Computed values

TASK on r²SCAN geometries gives Pmc21 MgZnO<sub>2</sub> doped with 1.3×10^21 cm^-3 Ga on Zn sites (6.25% substitution) (long-range-ordered alloy, regularly spaced neutral dopants, constrained to the pristine r2SCAN cell, no SO coupling) (remark: the same calculation in HSE06 missed its lab check) a conductivity effective mass along a for the undoped host with rigid bands filled to the same electron concentration of 0.502 m_0, a b-axis optical mass m*<sub>opt</sub> (undoped host, rigid bands, same electron concentration) of 0.531 m_0 and a Drude effective mass in the c direction of the dopant-free host with the same number of electrons in rigid bands of 0.513 m_0. TASK on r²SCAN geometries gives MgZnO2 (Pmc21) with Zr on 6.25% of the Mg sites (1.3×10²¹ cm⁻³) (ordered alloy, periodic array of neutral dopants, at the undoped r2SCAN lattice, no spin-orbit coupling) (remark: the same calculation in HSE06 missed its lab check) a conductivity effective mass along a for the undoped host with rigid bands filled to the same electron concentration of 0.585 m_0, a b-axis optical mass m*<sub>opt</sub> (undoped host, rigid bands, same electron concentration) of 0.621 m_0 and a Drude effective mass in the c direction of the dopant-free host with the same number of electrons in rigid bands of 0.593 m_0.